According to GGA-PBEsol, BiAlPd₂V₄ [No. 8] has a density of states N(E) averaged over approximately E_F ± 0.2 eV of 1.004 states/eV per atom. At the PET-OMat-S (machine-learned potential) level, Al₃Ni₉C [No. 123] (-2.4% biaxial strain in the (001) plane) shows an elastic strain energy of 10.43 meV/atom and a mean in-plane stress (negative in compression) of -6.471 GPa. According to GGA-PBEsol, Cd5HgS3Se3 [Cm] has a cell parameter a of 15.59 Å, a unit-cell parameter b of 4.226 Å, a cell length c of 10.05 Å, a density ρ of 5.699 g cm⁻³, a mean nearest-neighbour distance of 2.558 Å and a cell angle beta (conventional cell) of 105.4 degrees. According to GGA-PBEsol, ordered Ta₀.₂Nb₀.₈N [No. 8] has a volume per atom of 10.6 Å³ per atom. At the GGA-PBE level, LiAsO₂ [No. 166] shows a bulk modulus of 96 GPa. According to PBE+D3(BJ), ZnSnN2 [P-6m2] has a density of states N(E) averaged over approximately E_F ± 0.2 eV of 0.265 states/eV per atom. At the GGA-PBEsol level, PbBaH₆ [No. 166] (at 4 GPa) shows a relative change in volume ΔV/V_0 of -9.169 %. According to PET-OMAD-S (machine-learned potential), Sn₃GeSi₃ [No. 8] has a volume per atom of 26.0 Å³ per atom.